DFT results

According to HSE06 on r2SCAN+rVV10 geometries, h-BN-like AlN with 33.3% Y substitution on the cation sublattice, layers constrained to be planar (in-plane lattice fixed to that of wurtzite (0001) at +2% biaxial strain, one Al32Y16N48 special quasirandom structure) (remark: this method missed its lab check) has a calculated band gap Eg (counting any defect levels) of 2.52 eV.